Simulation summary

[r2SCAN+rVV10] uncovered (111) face of copper, Ni atom (bonded to 4 C, and to 3 Cu of the surface) of intact adsorbed Ni(CO)4, coverage 1.14 per nm²: shortest Ni-C bond distance = 1.77 Å, longest Ni–C bond = 1.95 Å, shortest Ni(adsorbate)–Cu(surface) bond length = 2.52 Å, maximum bond length r_max(Ni–Cu_surf) = 2.54 Å, vertical distance above the highest heavy atom of the adsorbate-free surface = 2.1 Å
[r2SCAN+rVV10] uncovered (111) face of rhodium, Ni atom (in C3NiO3; bonded to 3 C, and to 3 Rh of the surface) of the adsorbed product of the step Ni(CO)4 → Ni(CO)3* + CO*, coverage 1.01 per nm² (remark: the product may have lower forms): shortest Ni-C bond distance = 1.77 Å, longest Ni–C bond = 1.95 Å, shortest Ni(adsorbate)–Rh(surface) bond length = 2.52 Å, maximum bond length r_max(Ni–Rh_surf) = 2.58 Å, vertical distance above the highest heavy atom of the adsorbate-free surface = 2.1 Å